With DFT-HSE06, we obtain for As replacing Zn (AsZn) in zinc telluride (space group P6_422, #181) (1/12 substitution) a cell parameter a of 4.306 angstrom, a unit-cell parameter c of 9.875 angstrom, an average distance from the impurity site to the 4 nearest atoms of 2.869 angstrom and a ΔV/V (per-atom volumes) of 1.499 %. Calculations on Si replacing As (SiAs) (site 2 of 3) in CuSn2As3 (copper tin arsenide) (space group Cc, #9) (1/18 substitution) with DFT-r2SCAN yield a cell parameter a of 7.221 angstrom, a lattice parameter b of 12.46 angstrom, a unit-cell parameter c of 7.208 angstrom, an average distance from the impurity site to the 4 nearest atoms of 2.514 angstrom and a ΔV/V (per-atom volumes) of -0.569 %. With DFT-r2SCAN, we obtain for AlGa3As2Sb2 (space group P1, #1) a cell parameter a of 4.193 angstrom, a lattice parameter b of 7.241 angstrom and a unit-cell parameter c of 7.258 angstrom. Calculations on teepleite (Na2H4BO4Cl) with DFT-HSE06 yield a cell parameter a of 7.279 angstrom, a unit-cell parameter c of 4.818 angstrom, a crystallographic density D_x of 2.085 g/cm3, a mean nearest-neighbour distance of 1.368 angstrom and an average distance from B to its 4 nearest neighbors of 1.479 angstrom. In experiments on it, a = 7.26, c = 4.85 Å (teepleite) and the density is 2.076 g/cm³ (teepleite). Calculations on Ni replacing Co (NiCo) (site 1 of 7) in intermetallic Co7Ag5Cu2 (space group P3m1, #156) (3.57% Ni substitution) with DFT-r2SCAN (remark: doubtful: the cells may differ in a second way, such as a distortion that only some of them made, so their differences needn't come from the stated change) yield a cell parameter a of 2.673 angstrom, a unit-cell parameter c of 30.29 angstrom, an average distance from the impurity site to the 12 nearest atoms of 2.626 angstrom and a ΔV/V (per-atom volumes) of 0.202 %. With DFT-r2SCAN, we obtain for Co substituting for Cu in ZrCuSiP (space group P4/nmm) (1 in 8) a cell parameter a of 3.578 angstrom, a unit-cell parameter c of 9.433 angstrom, an average distance from the impurity site to the 8 nearest atoms of 2.431 angstrom and a ΔV/V (per-atom volumes) of -0.787 %. With DFT-r2SCAN, we obtain for In replacing Sb (InSb) in Sn4SbAs2 (space group I-42m, #121) (1/5 substitution) a cell parameter a of 5.778 angstrom, a unit-cell parameter c of 12.77 angstrom, an average distance from the impurity site to the 4 nearest atoms of 2.955 angstrom and a ΔV/V (per-atom volumes) of -0.311 %. Calculations on Si2GeSn (space group P2/m, #10) with DFT-r2SCAN yield a cell parameter a of 7.072 angstrom, a lattice parameter b of 4.074 angstrom, a unit-cell parameter c of 7.114 angstrom, a crystallographic density D_x of 4.254 g/cm3, a mean nearest-neighbour distance of 2.459 angstrom and an angle between the a and c axes of the conventional cell of 109.5 degrees. With DFT-r2SCAN, we obtain for intermetallic InAuCuBi (space group P3m1, #156) a cell parameter a of 4.355 angstrom, a unit-cell parameter c of 5.323 angstrom, a crystallographic density D_x of 11.10 g/cm3, a mean nearest-neighbour distance of 2.692 angstrom and a minimum atomic pair distance r_min of 2.593 angstrom. Calculations on Al substituting for V in YVO4 (space group I41/amd) (1 in 6) with DFT-r2SCAN yield a cell parameter a of 7.125 angstrom, a unit-cell parameter c of 6.310 angstrom, an average distance from the impurity site to the 4 nearest atoms of 1.744 angstrom and a ΔV/V (per-atom volumes) of 0.308 %. Calculations on Hf substituting for Ca (site 2 of 3) in breyite (CaSiO3) (space group P-1) (1 in 6) with DFT-r2SCAN yield a cell parameter a of 6.728 angstrom, a lattice parameter b of 6.784 angstrom, a unit-cell parameter c of 9.484 angstrom and a ΔV/V (per-atom volumes) of 0.344 %. Calculations on S replacing Se (SSe) (site 2 of 5) in HfSn4Se10 (hafnium tin selenide) (space group P-3m1, #164) (2.5% S substitution) with HSE06+D3 yield a cell parameter a of 3.794 angstrom, a unit-cell parameter c of 31.76 angstrom, an average distance from the impurity site to the 3 nearest atoms of 2.550 angstrom and a ΔV/V (per-atom volumes) of -0.121 %.